r²SCAN run on Al2Hf (Fd-3m) finished: bulk modulus B_0 = 128 GPa
r²SCAN run on Ni13Y4C4 (Cmmm) finished: shortest C–C distance = 1.36 Å, closest Ni–C contact distance = 1.86 Å, shortest Ni–Ni distance = 2.39 Å, closest Y–Ni contact distance = 2.63 Å
r²SCAN run on ZnPd4Ba2Ge3 (P-4m2) finished: magnitude of the Zn quadrupole coupling constant = 11.8 MHz, highest Zn NQR frequency = 3.54 MHz
r²SCAN run on Rh2PdZnO6 (Cmmm) finished: mean imaginary dielectric constant ε₂ due to interband transitions at wavelengths of 800 to 2500 nm = 9.6
r2SCAN+rVV10 run on C16H12Br2F2S2 (P-1) finished: hole effective mass at 4° from the b axis = 3.1 mₑ, effective hole mass along a direction tilted 14° from the normal to the b–c plane = 7.9 mₑ, effective mass of holes at 3° to the ab-plane normal = 19 mₑ
r²SCAN run on La3Ni2Au2 (C2/m) finished: elastic tensor component C11 = 105 GPa, elastic tensor component C12 = 56.4 GPa, elastic tensor component C13 = 66.3 GPa, elastic tensor component C22 = 90.4 GPa, elastic tensor component C23 = 61.3 GPa, elastic tensor component C33 = 99.0 GPa
r²SCAN run on Ga3Pd4Si (R3) finished: E_f = -0.61 eV atom⁻¹
r2SCAN+U run on PtNiSr3O6 (R-3c) finished: mean local plus induced spin moment per Ni atom = 2 μB
r²SCAN run on Sn6PdSr2 (P-3m1) finished: Pd 4d orbital occupancy per atom = 9.4, DOS-weighted average of E − E_F over occupied Pd 4d states = -3.47 eV, Sn 5s orbital occupancy per atom = 1.6, DOS-weighted average of E − E_F over occupied Sn 5s states = -7.19 eV, Sn 5p orbital occupancy per atom = 2.8, DOS-weighted average of E − E_F over occupied Sn 5p states = -2.95 eV
r2SCAN+U run on Rb2Pu(BO3)2 (R-3m) finished: magnitude of the B quadrupole coupling constant = 2.62 MHz, highest B NQR frequency = 1.31 MHz, principal EFG component V_zz at the O site = -6.72 ×10²¹ V/m², EFG asymmetry (O) = 0.64, magnitude of the O quadrupole coupling constant = 4.16 MHz, highest O NQR frequency = 1.17 MHz
r²SCAN run on InZr2Hf3 (Cmmm) finished: total DOS at the Fermi energy calculated with SOC = 1.07 per eV per atom
HSE06 run on Na2Ag2USe4 (C2/m) finished: calculated VBM–CBM gap = 1.85 eV